Q: What does rev-vdW-DF2 give for Mo₂VReS₈ (Imm2, no. 44) (-1.2% isotropic strain within the (010) plane) (remark: doubtful)?
A: The mean electron effective mass is 0.68 m_e.

Task: estimate the G0W0+BSE result for ordered SrZr₀.₅Ti₀.₅O₃ (P4/mmm, no. 123) (fixed Ba₂ZrTiO₆ cell).
Answer: reflectance at 589 nm 15.22 % and refractive index at 589 nm 2.280

Q: What does PBEsol+U give for SrCrO₂ (P4/mmm, no. 123)?
A: The net magnetic moment is 0.0 μB/atom.

Task: estimate the r2SCAN meta-GGA result for Zn₃SeTe₂ (C222, no. 21) (remark: doubtful).
Answer: hole mass (harmonic mean over directions) 0.340 m_e

Task: estimate the DFT (PBEsol) result for Ca₂BiTaO₆ (C2/m, no. 12).
Answer: lowest optical phonon at the zone centre (negative if imaginary) -63.82 cm⁻¹

Task: estimate the r²SCAN+D3(BJ) result for C4N5Se3 (P-1) (-1% biaxial strain in the (001) plane).
Answer: energy relative to the unstrained cell 0.458 meV/atom and mean in-plane stress, positive in tension -0.554 GPa

Q: What does BEEF-vdW give for MnRu (Imma, no. 74)?
A: The net magnetic moment is 1.7 μB/atom.

Q: What does rev-vdW-DF2 give for PbH4 (I-43m)?
A: The mean electron effective mass is 3.15 m_e.

Task: estimate the r2SCAN meta-GGA result for ordered Ba₀.₅Sr₀.₅Cl₂ (P4/mmm, no. 123).
Answer: bulk modulus 35 GPa

Q: What does PET-OMat-S (machine-learned potential) give for Ti6NiAl (Pm-3)?
A: The volume is 16 Å³/atom.

Task: estimate the DFT (PBEsol) result for Sc2AlN3 (Cm) (on the lattice of In2AlN3).
Answer: hole mass (harmonic mean over directions) 2.764 m_e

Task: estimate the HSE06 hybrid DFT result for La₂NiVO₆ (R3̄, no. 148) (remark: not the ground state).
Answer: net magnetic moment 0.3 μB/atom